CH3NCH adspecies on the Si-terminated (011) surface of IrSi (cell axes b < a < c) | optB88-vdW//rev-vdW-DF2 (remark: the same calculation in rev-vdW-DF2 missed its lab check) | formation energy relative to CH4(g), NH3(g) and H2(g) 1.47 eV
HfCl adsorbate on the Si termination of HfSi(210) (axis convention b < c < a) | optB88-vdW//rev-vdW-DF2 (remark: the same calculation in rev-vdW-DF2 missed its lab check) | formation energy (reference species: Hf(s), HCl(g), H2(g)) -1.31 eV